crystal & symmetry & experiment & theory & calculated VBM–CBM gap [eV] \\
\hline
full-Heusler AlCo$_2$Cr & - & band gap = 0 eV (L2_1, metallic, no gap) & r²SCAN & 0.0 \\
ordered In$_{0.5}$Ga$_{0.5}$Se$_{0.5}$S$_{0.5}$ & P-3m1 & - & HSE & 2.1 \\
Ag$_8$BiGa$_7$O$_{16}$ & P1 & - & r²SCANh & 1.9 \\
Li$_2$O$_{11}$Ta$_4$ & R-3c & - & HSE & 5.0 \\